non-crystalline InGaZnO$_{4}$, Ga atom (bonded to 4 O; 2.65 Å from the defect) at interstitial H (charge +1; as a hydroxyl; nearest metals Zn at 2.3 Å, Ga at 2.5 Å, Zn at 2.6 Å, Ga at 2.7 Å and Zn at 3.4 Å) / r²SCAN (remark: not checked against measurements; a learned potential made the glass; without the cell's charged background, about 0.2 eV higher per unit of positive charge; with the core hole its sign may differ) / initial-state Ga 1s core-level binding energy shift relative to the Ga average in the defect-free film 0.04 eV / initial-state chemical shift of the Ga 1s XPS binding energy from the same atom's defect-free value 0.24 eV